{"compound": "ScAlGe", "space_group": "P4/nmm", "system": "(100) surface, 7.7 Å film", "method": "r2SCAN+SOC", "electronic DOS in a window of about ±0.2 eV centered on the Fermi energy [states/eV per atom]": 0.568}
{"compound": "(11-20) Ti2PdN surface", "space_group": "#194", "system": "4.4 Å thick layer", "method": "PBEsol", "electronic DOS in a window of about ±0.2 eV centered on the Fermi energy [states/eV per atom]": 0.788}
{"compound": "tin", "system": "(110)-oriented film, ≈8 Å thick, Sn → Bi substitution at the outermost Sn sites", "method": "PBEsol", "electronic DOS in a window of about ±0.2 eV centered on the Fermi energy [states/eV per atom]": 0.467}
{"compound": "(11-20) AgAl6 surface", "space_group": "#166", "system": "5.7 Å thick layer", "method": "HSE06", "remark": "doubtful", "electronic DOS in a window of about ±0.2 eV centered on the Fermi energy [states/eV per atom]": 0.376}
{"compound": "(100) Pt2Ni surface", "space_group": "#139", "system": "5.4 Å thick layer", "method": "r2SCAN+SOC", "electronic DOS in a window of about ±0.2 eV centered on the Fermi energy [states/eV per atom]": 0.964, "maximum spin magnetic moment on a single atom [Bohr magnetons]": 1.139, "maximum absolute site-resolved orbital moment m_orb [Bohr magnetons]": 0.098}
{"compound": "(001) Nb3WMo2 surface", "space_group": "#74", "system": "6.8 Å thick layer", "method": "SG4", "electronic DOS in a window of about ±0.2 eV centered on the Fermi energy [states/eV per atom]": 1.107}
{"compound": "(110) TiNb2C2 surface", "space_group": "#15", "system": "8.9 Å thick layer", "method": "HSE06", "electronic DOS in a window of about ±0.2 eV centered on the Fermi energy [states/eV per atom]": 0.314}
{"compound": "(100) V3Mo4 surface", "space_group": "#139", "system": "6.1 Å thick layer", "method": "PBEsol", "electronic DOS in a window of about ±0.2 eV centered on the Fermi energy [states/eV per atom]": 1.222}
{"compound": "(110) Sc5SiS4 surface", "space_group": "#87", "system": "11.6 Å thick layer", "method": "PBEsol", "electronic DOS in a window of about ±0.2 eV centered on the Fermi energy [states/eV per atom]": 0.487}
{"compound": "(010) Ba2CaNbO6 surface", "space_group": "#12", "system": "5.9 Å thick layer", "method": "LDA", "electronic DOS in a window of about ±0.2 eV centered on the Fermi energy [states/eV per atom]": 0.874}
{"compound": "(100) SrIr2Si2 surface", "space_group": "#129", "system": "6.2 Å thick layer", "method": "PBEsol", "electronic DOS in a window of about ±0.2 eV centered on the Fermi energy [states/eV per atom]": 0.476}
{"compound": "(100) Ba3Sr2Ca surface", "space_group": "#65", "system": "6.6 Å thick layer", "method": "r2SCAN+SOC", "remark": "doubtful", "electronic DOS in a window of about ±0.2 eV centered on the Fermi energy [states/eV per atom]": 1.261}
{"compound": "(11-20) Ni2CuIn2 surface", "space_group": "#156", "system": "8.4 Å thick layer", "method": "TASK", "electronic DOS in a window of about ±0.2 eV centered on the Fermi energy [states/eV per atom]": 0.560}
{"compound": "PdNi3", "space_group": "#123", "method": "r²SCAN", "electronic DOS in a window of about ±0.2 eV centered on the Fermi energy [states/eV per atom]": 1.234, "average vF [10⁵ m/s]": 2.925, "spin polarization P close to the Fermi level [%]": -73.76, "maximum spin magnetic moment on a single atom [Bohr magnetons]": 0.774}
{"compound": "LaPdGaAl2", "system": "(100)-oriented film, film thickness ca. 9 Å, Miller indices {100} in the underlying tetragonal lattice, Tl substitution at the outermost Al positions", "method": "PBEsol", "electronic DOS in a window of about ±0.2 eV centered on the Fermi energy [states/eV per atom]": 0.648}
{"compound": "Ti2AgAl3", "space_group": "#156", "method": "vdW-DF-cx", "electronic DOS in a window of about ±0.2 eV centered on the Fermi energy [states/eV per atom]": 0.709}
{"compound": "(11-20) TiCuAl surface", "space_group": "#187", "system": "10.5 Å thick layer", "method": "r²SCAN", "electronic DOS in a window of about ±0.2 eV centered on the Fermi energy [states/eV per atom]": 0.896}
{"compound": "Pt2Ag", "space_group": "P-3m1", "system": "(10-11) surface, 13.6 Å film", "method": "HISS", "electronic DOS in a window of about ±0.2 eV centered on the Fermi energy [states/eV per atom]": 0.602}
{"compound": "W3MoC4", "system": "(100)-oriented film, ~7 Å thick ({11-20} of the parent hexagonal lattice), outermost Mo replaced by Cr", "method": "LDA", "electronic DOS in a window of about ±0.2 eV centered on the Fermi energy [states/eV per atom]": 0.442}
{"compound": "HfPd2Sn", "system": "(110)-oriented film, ≈9 Å thick, Hf → Zr substitution at the outermost Hf sites", "method": "PBEsol", "electronic DOS in a window of about ±0.2 eV centered on the Fermi energy [states/eV per atom]": 0.654}
{"compound": "(100) LaFeSi3 surface", "space_group": "#107", "system": "8.3 Å thick layer", "method": "PBEsol", "electronic DOS in a window of about ±0.2 eV centered on the Fermi energy [states/eV per atom]": 0.628}
{"compound": "Ca2PtPd", "space_group": "Fm-3m", "method": "HSEsol", "electronic DOS in a window of about ±0.2 eV centered on the Fermi energy [states/eV per atom]": 0.226, "average vF [10⁵ m/s]": 6.707}
{"compound": "(001) Hf3CoGe2 surface", "space_group": "#62", "system": "5.1 Å thick layer", "method": "PBEsol", "electronic DOS in a window of about ±0.2 eV centered on the Fermi energy [states/eV per atom]": 0.841}
{"compound": "(101) La4AgAl surface", "space_group": "#123", "system": "10.9 Å thick layer", "method": "PBEsol", "electronic DOS in a window of about ±0.2 eV centered on the Fermi energy [states/eV per atom]": 1.187}
{"compound": "Hf2NiSi2", "space_group": "#127", "method": "PBEsol", "electronic DOS in a window of about ±0.2 eV centered on the Fermi energy [states/eV per atom]": 0.400, "shear modulus (VRH average) [GPa]": 100.4, "Hill-averaged Young's modulus [GPa]": 251.9, "elastic stiffness constant C11 [GPa]": 259.1, "elastic stiffness constant C12 [GPa]": 120.2, "elastic stiffness constant C13 [GPa]": 126.9}
{"compound": "(100) V3C surface", "space_group": "#59", "system": "10.4 Å thick layer", "method": "r²SCAN", "electronic DOS in a window of about ±0.2 eV centered on the Fermi energy [states/eV per atom]": 1.029}
{"compound": "(11-20) LaScSe2 surface", "space_group": "#166", "system": "11.9 Å thick layer", "method": "HSE06", "electronic DOS in a window of about ±0.2 eV centered on the Fermi energy [states/eV per atom]": 0.406}
{"compound": "(11-20) BaNi2Ge surface", "space_group": "#166", "system": "8.2 Å thick layer", "method": "r2SCAN+rVV10", "remark": "doubtful", "electronic DOS in a window of about ±0.2 eV centered on the Fermi energy [states/eV per atom]": 0.775}
{"compound": "(110) Heusler TiPd2Al surface", "system": "15.3 Å thick layer", "method": "r²SCAN", "electronic DOS in a window of about ±0.2 eV centered on the Fermi energy [states/eV per atom]": 0.677}
{"compound": "LaYGa2Al2", "space_group": "#164", "method": "rMS-RPBEl", "electronic DOS in a window of about ±0.2 eV centered on the Fermi energy [states/eV per atom]": 0.523}
{"compound": "Zr2NbIn", "system": "(110)-oriented film, ≈12 Å thick, In → Sn substitution at the outermost In sites", "method": "r²SCAN", "electronic DOS in a window of about ±0.2 eV centered on the Fermi energy [states/eV per atom]": 1.101}
{"compound": "Sc5SnBi4", "space_group": "I4/m", "system": "(100) surface, 9.4 Å film", "method": "HISS", "electronic DOS in a window of about ±0.2 eV centered on the Fermi energy [states/eV per atom]": 0.362}